We ran r2SCAN meta-GGA on Cs2AlCl5 (I4mm) and found that its electron effective mass is 0.59 m_0.
When ordered PbS0.8Se0.2 (R-3m) is calculated with HSE06 hybrid DFT, the computed minimum vertical band gap is 0.828 eV.